Simulation summary

compound; symmetry; method; DOS within ~0.2 eV of EF [states/eV per atom]; average electron speed at the Fermi level [10⁵ m/s]
cubic Ir-Rh-Cu-Ga compound IrRhCuGa; F-43m; optB86b-vdW; 0.990; 3.599